DFT results

* reaction MoH2Cp2* + O* → MoH2(Cp)* + cyclo[CH(O)CHCHCHCH]* on Mo(111): harmonic transition-state theory on rev-vdW-DF2 (remark: this method missed its lab check on barriers; an adsorbate's ring lies on the surface, and has nearly left its metal; the barrier may be far too high, as the path may not begin at the reactant's lowest pose; DFT didn't follow the whole path) log10 of the forward rate coefficient in s⁻¹ per surface site at 200 °C, for unit coverages of the reactants -10.7, log10 of the forward rate coefficient in s⁻¹ per surface site at 300 °C, for unit coverages of the reactants -6.5, log10 of the forward rate coefficient in s⁻¹ per surface site at 400 °C, for unit coverages of the reactants -3.6
* gas-phase reaction GeH3Ph → GeH2 + C6H6: PBE0-D3(BJ) (remark: not checked against measurements) Δ‡S (one step, 298 K, 1 bar) 0 J/(mol K)
* bare NiSi(010), in the setting Pnma, whose b is the shortest axis, C atom (bonded to 2 H, N and C; C-N 1.49 Å, C-C 1.52 Å; one of 2 alike) of intact adsorbed SiH2(NEt2)2, coverage 0.44 per nm²: r²SCAN on r²SCAN+rVV10 geometries (remark: the thin slab distorts; the surface is metastable, as it has a lower form) Bader charge on C in the ground state 0.27 e, Bader charge of C with the core hole (hole charge included) -0.77 e, extra electrons in the adsorbate's Bader volumes with the core hole relative to the ground state (overestimate of charge transfer) 0.44, max–min spread in initial-state C 1s chemical shifts among like atoms 0.12 eV
* homogeneous gas reaction in which IrCl3 oxidatively adds CH3OH to afford IrH(CH3O)Cl3: ωB97X-D3(BJ) separation in the product of the oxygen and hydrogen atoms whose bond was cleaved 2.48 Å, BO_Mayer(O–H) of the broken bond in the product 0.02, length of the newly formed Ir–O bond in the product 1.87 Å, MBO(Ir–O) for the new bond in the product 1.03, length of the newly formed Ir–H bond in the product 1.53 Å, MBO(Ir–H) for the new bond in the product 0.93
* W(001)/orthorhombic Hf0.5Zr0.5O2/W(001) stack with 6.0 extra O atoms per nm², O atom (bonded to 1 W at 1.94 Å and 2 Zr at 2.13 to 2.18 Å; 3.2 Å from the defect's centre; 2.0 Å into the orthorhombic Hf0.5Zr0.5O2 from the electrode's outer plane that the polarization points towards) at interstitial N (in the electrode's outer plane that the polarization points towards) in a stack: r²SCAN ΔSCF (remark: atoms' shifts narrowly missed their lab check; one small model of the interface; the stack has a lower, rebuilt form; atoms move off their sites; the shift's zero is unsure by a few tenths of an eV) O 1s core-level binding-energy shift relative to the mean line 3 to 5.5 Å from the metal in the defect-free orthorhombic Hf0.5Zr0.5O2 0.12 eV
* subsurface interstitial B under the Al-terminated θ-CuAl2(001) surface, 1.4 B atoms/nm², most stable site 2.15 to 5 Å deep: RPBE on rescaled rev-vdW-DF2 geometries (remark: the same calculation in rev-vdW-DF2 missed its lab check on pure metals) reaction energy ΔE for BH3(g) → absorbed B + 3/2 H2(g) (ΔE < 0 exothermic) 0.30 eV, relative energy vs. surface B 0.26 eV
* the reaction AlH(CH3)2* → Al(CH3)2* + H* on Al-terminated RuAl(100) precovered with 2.5 (EtCp) per nm², 1.61 nm² cell: optB88-vdW//rev-vdW-DF2 (remark: the same calculation in rev-vdW-DF2 missed its lab check on clean surfaces' barriers; the layer rearranges into a higher form than its reference, and a lower one may exist; the search may have missed a lower arrangement of the layer) activation barrier relative to the adsorbed reactant 1.47 eV, apparent activation energy relative to the gas-phase reactant 0.22 eV
* Y2Si2O7 in the amorphous state, reaction Si-O + NH3 → Si-NH2 + H-O of one molecule with one Si-O bond, at one 1.61 Å bond between the attacked Si (bonded to 4 O) and the leaving O (bonded to 1 Si and 2 Y, at 120° and 130° to the bond), selected for its low transition state: PBE0-D3(BJ) on r²SCAN+rVV10 geometries (remark: the same calculation in r2SCAN+rVV10 missed its lab check on reaction energies; a learned potential made the glass; other bonds change too; the search is unsure in glasses with a metal; the attacked bond doesn't fully break) ΔE_rxn (vs. free molecule + empty glass, negative = favourable) 0.30 eV